We ran DFT (r2SCAN) on CoFe2O2F4 (P42/mnm) and found that its calculated band gap is 0.43 eV. When K4Hg2I3Br5 (P1) is calculated with r²SCAN+rVV10, the calculated band gap is 2.56 eV. We ran DFT (r2SCAN) on Li2Mn2O5 (P-1) and found that its calculated band gap is 2.06 eV. We ran DD-r²SCANH on layered CoLiO2 (R-3m) and found that its calculated band gap is 4.42 eV. We ran r²SCANh on cubic TiThBa2O6 (Fm-3m) and found that its calculated band gap is 4.19 eV. We ran DD-r²SCANH on rhombohedral Be2BO3F (R32) and found that its calculated band gap is 11.06 eV. When monoclinic ThAc2GeSe3 (Cc) is calculated with hybrid DFT (HSE06), the calculated band gap is 0.74 eV. We ran HSEsol on tetragonal GaAgSiS4 (I-4) and found that its calculated band gap is 3.45 eV. When tetragonal BaTl4SI4 (I4/m) is calculated with hybrid DFT (HSE06), the calculated band gap is 2.80 eV. When LiZnBN2 (I-4m2) is calculated with DFT (r2SCAN), the calculated band gap is 2.30 eV. When Pt2Ga3 (P-3m1) is calculated with DFT (r2SCAN), the calculated band gap is 0.00 eV. When Cs2Pd3S4 (Fmmm) is calculated with hybrid DFT (HSE06), the calculated band gap is 2.39 eV.